Calculated properties

baddeleyite-type hafnium dioxide, (N_O + H_i) complex, charge +1, spin 1/2, on the O site with 3 Hf at a mean 2.08 Å, about C1 symmetry, nucleus: Hf with 6 O at 2.03 to 2.21 Å and 1 N at 2.50 Å, 2.5 Å from the atom with the most spin; DFT-HSE06 (remark: this charge is never the stable one; the isotropic part lacks core polarization); isotropic ¹⁷⁷Hf hyperfine coupling a: 5.25 MHz; axial ¹⁷⁷Hf hyperfine coupling b (A∥ = a + 2b): 5.92 MHz
the reaction CCHCHCHCCHC* → CHCCHCHCHC* + C* on Ir(111); harmonic transition-state theory on RPBE//rev-vdW-DF2; log10 of the forward rate constant in s⁻¹ (200 °C): -0.7; log10 of the forward rate constant in s⁻¹ (300 °C): 1.9; log10 of the forward rate constant in s⁻¹ (400 °C): 3.7; log10 of the backward rate constant in s⁻¹ (300 °C, per site at unit coverages): 2.4
the gas-phase reaction PdCl2(PMe3)2 → PdCl(PMe3)2 + Cl; PBE0-D3(BJ); Pd-Cl distance to the leaving ligand in the reactant: 2.303 Å; total Wiberg-Mayer bond order to the leaving ligand: 0.45; relaxed force constant of the bond that breaks: 172 N/m; Bader charge on the leaving ligand in the reactant: -0.57 e; electronic dissociation energy to unrelaxed fragments: 391 kJ/mol
bis(1-dimethylamino-2-methyl-2-propoxo)germanium adsorbed on bare Cu(111), not dissociated, surface concentration 0.67E14 cm-2; r2SCAN+rVV10 (remark: this method missed its lab check); adsorption energy (negative if bound): -2.28 eV
aluminium nitride (AlN) [P6_3mc, hexagonal], ordered alloy with Si substituting for 1 of 8 N atoms, WZ structure, P3m1 Al8N7Si cell, charge state q = 0, (10-10)[-12-10] shear loading, other σij = 0; DFT-PBEsol; true shear stress (at 21% shear strain): 9.95 GPa; true shear stress (at 24.5% shear strain): 10.8 GPa; true shear stress (at 26.5% shear strain): 11.0 GPa; true shear stress (at 28% shear strain): 11.0 GPa; true shear stress (at 28.4% shear strain): 10.8 GPa; true shear stress (at 28.9% shear strain): 10.4 GPa
Mo/Mo via interface, bcc (110) on both sides, with 35.6 O atoms/nm² at the interface, layers listed bottom to top, close-packed directions aligned; DFT-r2SCAN (remark: this method missed its lab check; an idealized interface; the parted faces rebuild; a lower structure may exist); work of separation (at the weakest cut): 0.89 J/m²
interstitial In atom in normal-density a-SiO2 generated by bond switching, net charge +2, Fermi energy at midgap, cell average over ground-state sites; DD-PBE0 on r2SCAN geometries (remark: not checked against measurements; the glass is a bond-switching model); solution energy (against a free In atom): 0.35 eV
N-adsorbed Ni(100) (θ = 8.3 N/nm², initially adsorbate-free surface), removal of one surface atom as Ni(g), 0.96 nm² slab cell; rev-vdW-DF2//r2SCAN+rVV10 (remark: not checked against measurements; an upper bound; its electronic state is in doubt); removal energy (at the easiest site found, with any ligands taken from the surface): 5.67 eV
4H-SiC (P63mc) doped with boron to 1.0×10²¹ cm⁻³ (2.08% of the silicon sites), periodic neutral impurity centers of 3m symmetry, hexagonal site with a first shell of 4 C, pristine r2SCAN lattice vectors, non-SOC calculation; DFT-r2SCAN (remark: not checked against measurements; another form is close in energy, and other methods may prefer it); shift on doping of the lowest level into which the conduction band edge splits: 0.073 eV; spectral weight of the lowest level into which the conduction band edge splits: 92 %; shift on doping of the second-lowest level into which the conduction band edge splits: 0.249 eV; spectral weight of the second-lowest level into which the conduction band edge splits: 8 %
an isolated pair of neutral V and Cu atoms, lowest electronic state found, head-on collision, by centre-of-mass energy; scalar-relativistic LDA (remark: not checked against measurements); distance of closest approach (at 1000 eV): 0.517 Å; distance of closest approach (at 3000 eV): 0.3589 Å
4H-carborundum, (Cl_C + Mg_Si) complex, 4H polytype, charge -1, C1 symmetry, local vibrational mode: the only one, mostly of atoms other than the defect's Mg; DFT-r2SCAN (remark: may lie within the host's longitudinal optical band); harmonic wavenumber: 966 cm-1
β-Ga2O3(100) slab in vacuum (6 cation layers, bulk space group C2/m), indexed on a 12.2 × 3.0 × 5.8 Å cell, 2×1 cell, with 2 × (O replaced by 2 F) on each face per 35 Å² cell; r2SCAN+rVV10 (remark: not checked against measurements); mean cation Bader charge in cation layer 1 (counted from the surface, mean of both faces): 2.02 e; mean cation Bader charge in cation layer 2 (counted from the surface, mean of both faces): 1.95 e; mean cation Bader charge in cation layer 3 (counted from the surface, mean of both faces): 1.96 e
α-beryllia, C_Be, defect charge -4, off-center C resembling an interstitial next to a vacancy, scattering by free carriers excluded, 1e20 defects per cm³; HSE06 (partly with r2SCAN force constants) + T-matrix and Boltzmann transport (remark: the same calculation in r2SCAN missed its lab check on dopants that give free carriers); mean phonon-defect scattering rate from the mass change alone (3 THz): 0.0052 ns⁻¹; mean phonon-defect scattering rate from the mass change alone (4 THz): 0.017 ns⁻¹; mean phonon-defect scattering rate from the mass change alone (6 THz): 0.097 ns⁻¹; mean phonon-defect scattering rate from the mass change alone (8 THz): 0.38 ns⁻¹; mean phonon-defect scattering rate from the mass change alone (12 THz): 3.1 ns⁻¹; mean phonon-defect scattering rate from the mass change alone (16 THz): 3.2 ns⁻¹
non-crystalline In-Ga oxide of metal composition In:Ga = 1:5, Ga atom (bonded to 4 O at 1.79 to 1.91 Å), pristine, quenched model 1; r2SCAN with semicore states (remark: such values missed their lab check; a learned potential made the glass); quadrupole coupling C_Q of ⁷¹Ga: 24.5 MHz
rutile-phase TiO2 containing 2 Gd in place of Ti and 1 vacant O site per 16 formula units, lowest-energy configuration found, zero stress, space group P1; r2SCAN+rVV10 (remark: not checked against measurements; the rutile cell is partly reconstructed; the rutile cell can't hold a distortion that may lower it; 4f levels left out); calculated band gap: 2.52 eV
Si3Ge (P-4m2) with Te on 2.08% of the Si sites (7.5×10²⁰ cm⁻³), ordered alloy, periodic array of neutral dopants, site beside 2 Si and 2 Ge, at the undoped r2SCAN lattice, site symmetry mm2, no spin-orbit coupling; DFT-r2SCAN (remark: the same calculation in HSE06 missed its lab check; another form is close in energy, and other methods may prefer it; the sampled k-points may miss some valleys); optical effective mass (undoped host with as many electrons in jellium): 0.462 m_e; unscreened plasma energy (undoped host with as many electrons in jellium): 2.12 eV